Simulation summary

NiCu12Ga3 (Im-3m) by r²SCAN → ρ_calc 9.00 g/cm³, signed distance to the hull of all other phases (positive above) 45 meV atom⁻¹, E_coh per atom 3.81 eV atom⁻¹, DOS at E_F 0.37 per eV per atom
BaPbSnTeSe2 (P3m1) by r2SCAN+rVV10 → ρ_calc 6.40 g/cm³, signed distance to the hull of all other phases (positive above) 64 meV atom⁻¹, E_coh per atom 3.86 eV atom⁻¹
HfTa2Bi (P4/nmm) by r2SCAN+rVV10 → ρ_calc 14.05 g/cm³, signed distance to the hull of all other phases (positive above) 106 meV atom⁻¹, E_coh per atom 6.52 eV atom⁻¹, DOS at E_F 0.93 per eV per atom
ZnO (Immm) by r²SCAN → ρ_calc 6.04 g/cm³, signed distance to the hull of all other phases (positive above) 93 meV atom⁻¹, E_coh per atom 3.67 eV atom⁻¹ [observed: ZnO (P63mc): cohesive energy = 3.78 eV per atom (heats of formation); ZnO (phase not stated): density = 5606 kg/m³ (hexagonal)]
Sc2IrCu (Fm-3m) by r²SCAN → ρ_calc 8.58 g/cm³, signed distance to the hull of all other phases (positive above) -17 meV atom⁻¹, E_coh per atom 5.51 eV atom⁻¹, DOS at E_F 0.52 per eV per atom
h-ZrRuAs by r²SCAN → ρ_calc 9.01 g/cm³, E_coh per atom 5.90 eV atom⁻¹, DOS at E_F 0.791 per eV per atom
Bi3Se2S2 (C2/m) by r2SCAN+rVV10 → ρ_calc 6.87 g/cm³, signed distance to the hull of all other phases (positive above) 134 meV atom⁻¹, E_coh per atom 3.03 eV atom⁻¹, DOS at E_F 0.39 per eV per atom
Ba3SrPt3Si20 (Pm-3n) by r²SCAN → ρ_calc 4.94 g/cm³, E_coh per atom 4.80 eV atom⁻¹, DOS at E_F 0.39 per eV per atom
PbZn31Te32 (P-4m2) by r2SCAN+rVV10 → ρ_calc 5.73 g/cm³, signed distance to the hull of all other phases (positive above) 24 meV atom⁻¹, E_coh per atom 2.62 eV atom⁻¹
MgCdZn2Te4 (I-42m) by r2SCAN+rVV10 → ρ_calc 5.22 g/cm³, signed distance to the hull of all other phases (positive above) 17 meV atom⁻¹, E_coh per atom 2.70 eV atom⁻¹
W4GaB4 (Immm) by GGA-PBEsol → ρ_calc 14.65 g/cm³, signed distance to the hull of all other phases (positive above) 99 meV atom⁻¹, DOS at E_F 0.29 per eV per atom
LiZn6Mo16TcO56 (P1) by r²SCAN → ρ_calc 3.36 g/cm³, signed distance to the hull of all other phases (positive above) 70 meV atom⁻¹, E_coh per atom 5.28 eV atom⁻¹
AgBiP2S6 (P21) by r2SCAN+rVV10 → ρ_calc 4.37 g/cm³, signed distance to the hull of all other phases (positive above) 14 meV atom⁻¹, E_coh per atom 3.47 eV atom⁻¹
Sc2AsP (R-3m) by GGA-PBEsol → ρ_calc 4.30 g/cm³, signed distance to the hull of all other phases (positive above) 3 meV atom⁻¹, DOS at E_F 0.14 per eV per atom
ZnPt2Ru3O12 (Cmmm) by r²SCAN → ρ_calc 8.23 g/cm³, signed distance to the hull of all other phases (positive above) 16 meV atom⁻¹, E_coh per atom 4.65 eV atom⁻¹, DOS at E_F 0.23 per eV per atom
Nb3Ge (niobium-germanium) (P42/n) by r²SCAN → ρ_calc 8.34 g/cm³, signed distance to the hull of all other phases (positive above) 7 meV atom⁻¹, E_coh per atom 6.17 eV atom⁻¹, DOS at E_F 0.60 per eV per atom [observed: Nb3Ge (β-W type, Pm-3n): density = 8.47 g/cm³ (X-ray density)]
BeGaBr3 (P21/c) by r²SCAN → ρ_calc 3.59 g/cm³, signed distance to the hull of all other phases (positive above) 57 meV atom⁻¹, E_coh per atom 3.03 eV atom⁻¹
CuSc15O24 (R-3) by r²SCAN → ρ_calc 3.96 g/cm³, signed distance to the hull of all other phases (positive above) 19 meV atom⁻¹, E_coh per atom 6.94 eV atom⁻¹
Ti2CCl2 (R-3m) by r2SCAN+rVV10 → ρ_calc 3.84 g/cm³, signed distance to the hull of all other phases (positive above) -101 meV atom⁻¹, E_coh per atom 5.70 eV atom⁻¹, DOS at E_F 0.31 per eV per atom
Bi2CdS4 (Fd-3m) by r2SCAN+rVV10 → ρ_calc 5.87 g/cm³, signed distance to the hull of all other phases (positive above) 41 meV atom⁻¹, E_coh per atom 3.16 eV atom⁻¹
(N2Se2S)(CF3SO3) (P21/c) by r2SCAN+rVV10 → ρ_calc 3.10 g/cm³, signed distance to the hull of all other phases (positive above) 261 meV atom⁻¹, E_coh per atom 3.84 eV atom⁻¹
In2Nb3Mo3O12 (Pmm2) by r²SCAN → ρ_calc 5.50 g/cm³, signed distance to the hull of all other phases (positive above) 99 meV atom⁻¹, E_coh per atom 5.90 eV atom⁻¹, DOS at E_F 0.08 per eV per atom
TiV2C2 (Immm) by r²SCAN → ρ_calc 5.22 g/cm³, signed distance to the hull of all other phases (positive above) 13 meV atom⁻¹, E_coh per atom 6.58 eV atom⁻¹, DOS at E_F 0.36 per eV per atom
fluorite-type barium fluoride by r²SCAN → ρ_calc 4.90 g/cm³, signed distance to the hull of all other phases (positive above) -848 meV atom⁻¹, E_coh per atom 5.45 eV atom⁻¹ [observed: density = 4.89 g/cm³ (undoped), cohesive energy = 367.4 kcal/mol]